Within RPBE on rescaled r2SCAN geometries, an additional Cl atom in a-W64B20N16 (mean over cells, without zero-point energy) (remark: not checked against measurements; an unconverged hop may be higher; leaves out a cell with no converged saddle; for H in metallic glasses such barriers are mostly above the measured ones; a learned potential made the glass) is found to have a permeation activation energy (per atom, referenced to gas-phase Cl2) of 5.36 eV.
Within RPBE on rescaled PBEsol geometries, an additional O atom in a-VN (begun with parallel moments, in one cell, at the highest saddle of the easiest endless path, with nearby atoms V 1.93, V 1.98, V 2.00 Å away, without zero-point energy) (remark: not checked against measurements; for H in metallic glasses such barriers are mostly above the measured ones; a learned potential made the glass) is found to have an Ea,perm (per atom, vs. triplet O2 gas) of -0.87 eV.